Calculated properties

[transition-state theory on r2SCAN+rVV10] Ge(100)(2×1)-H, one H atop each dimer atom, etch step I(g) → I (on its neighbour Ge), with the surface's Ge-Ge (the named bond) parted, and Ge-H formed (the first reaction of I• near the Ge-Ge dimer bond of (*Ge)2(*GeH)GeI), A = 1.28 nm² per surface cell (remark: this method missed its lab check on barriers; a barrierless path may exist; another bond may react more easily; semilocal DFT tends to lower or remove radicals' barriers): log10(k/s⁻¹) from the adsorbed state at 25 °C = 10.7, log10(k/s⁻¹) from the adsorbed state at 250 °C = 11.5, log10(k/s⁻¹) from the adsorbed state at 600 °C = 11.9
[r2SCAN on r2SCAN+rVV10 geometries] amorphous InGaZnO4 with 6.9 OH per nm², C atom (bonded to 2 H and 2 C) of intact adsorbed (3-dimethylaminopropyl)dimethylindium, coverage 0.86 per nm² (remark: one small patch, and a learned potential made the glass; the surface is metastable, as it has a lower form; partly dissociated, with a bond stretched by over 18%; a bond of the surface opens): ground-state Bader charge of C = 0.09 e, Bader charge on core-ionised C, counting the hole's positive charge = -1.04 e, increase in the adsorbate's Bader electron population with the core hole (an overestimate of the charge transfer) = 0.11